Computed values

PBEsol predicts that asymmetric high-angle Σ27 GB in fcc Cu (35.4°) with (1 $\bar{4}$ 1) and ($\bar{1}$1 $\bar{4}$ 5) terminating planes and interstitial C (65 sites prescreened with a machine-learned potential, this one at rank 2 from the most stable, 1.23 solute atoms per square nanometre) (remark: not checked against measurements) has a solute segregation energy with respect to the most stable solute site in bulk Cu (negative for attraction) of -0.97 eV.
LDA gives Si-doped m-Hf$_{0.5}$Zr$_{0.5}$O$_{2}$ (space group P21/c), 6.25 cat.% Si, with uncompensated O vacancies at 3.12% of O sites (unstressed, disorder represented by a single Hf$_{15}$Zr$_{15}$Si$_{2}$O$_{62}$ quasirandom cell) (remark: not checked against measurements; the polar phase is strongly distorted) a total energy relative to the ferroelectric orthorhombic phase (Pca21) of -29.8 meV per formula unit.
PW6B95-D3(BJ)//ωB97X-D3(BJ) gives the gas-phase reaction Si(OCH3)3(CH2CH2CH3) + SiF(OH)(OSiH3)2 → Si(OCH3)2(CH2CH2CH3)(OSiF(OSiH3)2) + CH3OH (second reactant: a molecular model of a silanol beside a fluoride; surface modeled: silica) (remark: not checked against measurements) an enthalpy of reaction at 298 K of -42.8 kJ mol⁻¹.
r2SCAN on HSE06 geometries gives a silicon substitutional on hafnium in baddeleyite-type HfO$_{2}$ (charge +1, spin 1/2, about C1 symmetry, nucleus: Si with 5 O at 1.71 to 1.88 Å, part of the defect, 2.76 Å from the atom with the most spin) (remark: the isotropic part lacks core polarization) a ²⁹Si Fermi contact term of 16.7 MHz and a b(²⁹Si) (A∥ = a + 2b) of -0.48 MHz.
PBEsol (partly with r2SCAN force constants) + T-matrix and Boltzmann transport predicts that a cadmium substitutional on carbon in β-CSi (defect conc. 1E20/cm3, q = +1, 3 unpaired e⁻, excl. free-carrier scattering) (remark: the same calculation in r2SCAN missed its lab check on dopants that give free carriers; the defect's scattering is probably a little low; leaves out scattering by the defect's spin or reorientation; may not be converged in the phonon mesh; from a small supercell, whose images affect the defect strongly) has a lattice thermal conductivity κ$_{L}$ at 300 K including only the force-constant perturbation of the defect of 210 W/m·K.
LAK on r2SCAN geometries gives a Ga atom (neighbours O at 1.85, 1.91 and 1.91 Å; H at 1.60 Å; nearest metal Zn at 2.84 Å; 1.6 Å from the defect) at an O vacancy holding one H (charge +1; as H on metal; the missing O was bonded to 1 Ga and 3 Zn; nearest metals Ga at 1.7 Å, Zn at 2.1 Å, Zn at 2.4 Å, Zn at 2.8 Å and Zn at 3.3 Å) in amorphous In-Ga-Zn-O (In:Ga:Zn = 1:3:6) (remark: such values missed their lab check; a learned potential made the glass) a ⁷¹Ga quadrupolar coupling constant C_Q of -11.2 MHz and a quadrupolar asymmetry parameter η$_{Q}$ of 0.37.
r2SCAN-D4/SMD//B3LYP-D4 predicts that the aqueous cleavage of the Si-O bond of SiF3-OSi(CH3)3 (a cluster model of a silylated oxide or low-k film) by water (3 additional explicit water molecules, pure water, associative mechanism) (remark: this method missed its lab check; a lower path may exist) has a Gibbs free energy barrier at 25 °C (largest rise from the reactants or any preceding minimum) of 67.0 kJ mol⁻¹ and a log10 of the Eyring rate constant per bond (s⁻¹) in pure water at 25 °C of 1.1.
r2SCAN with half a core hole gives an O atom (neighbours Ga at 1.96 Å (which has 4 O), Zn at 2.01 Å (4 O), In at 2.05 Å (4 O); 1.81 Å from the defect) at an O vacancy (charge +2; the missing O was bonded to 3 In and 1 Ga; nearest metals Ga at 1.6 Å, In at 2.1 Å, In at 2.5 Å, In at 2.8 Å and In at 3.3 Å) in amorphous In-Ga-Zn oxide (In:Ga:Zn = 4:1:1) (remark: such values missed their lab check; a learned potential made the glass) an O K-edge NEXAFS onset shift referenced to the same atom without the defect of -0.45 eV and a defect-induced shift of the same atom's O K-edge absorption centroid of -0.52 eV.
optB88-vdW//r2SCAN+rVV10 predicts that the reaction C4H4N* + H2 → pyrrole + H* at a full inhibitor layer of pyrrole (bound by pyrrole + OH* → C4H4N* + H2O; 2.7 per nm²) on amorphous Al$_{2}$O$_{3}$ film surface with an areal OH density of 7.2/nm² (cell footprint 1.11 nm²) (remark: r2SCAN+rVV10 missed its lab check on layers' densities and losses; one patch of a glass that a learned potential made; the slab has a lower form) has a ΔE, separated reactants → adsorbed products of 0.87 eV, an overall energy change of reaction from isolated reactants to isolated products of 1.68 eV and an E$_{des}$ of the gaseous product of 0.81 eV.
BEEF-vdW on rev-vdW-DF2 geometries gives an ordered monolayer of the thiol C11H22S (R-SH → RS* + ½ H2, R = undec-10-enyl) on adsorbate-free Ru(0001) surface (surface density 5.29 molecules per nm², 1 in each cell) (remark: not checked against measurements) a grafting energy per molecule from the vapour onto the ungrafted surface (favourable when negative) of -2.47 eV and a Φ$_{bare}$ of 5.23 eV.
HSE06 on r2SCAN geometries gives an O atom (bonded to 3 In and 1 Zn; 3.48 Å from the defect) at an O vacancy (charge +2; the missing O was bonded to 2 In and 2 Zn; nearest metals Zn at 2.1 Å, In at 2.3 Å, In at 2.5 Å, Zn at 3.0 Å and Zn at 3.1 Å) in amorphous indium zinc oxide with an atomic In:Zn ratio of 1:1 (remark: such values missed their lab check; a learned potential made the glass; the sign means little, as η is near 1) a C_Q(¹⁷O) of 1.76 MHz.
PBE0-D3(BJ)//ωB97X-D3(BJ) predicts that the gas-phase dissociative ionization e⁻ + ZrClBr3 → ZrBr3⁺ + Cl + 2 e⁻ (remark: not checked against measurements) has a thermochemical reaction threshold ΔE(0 K) of 12.47 eV.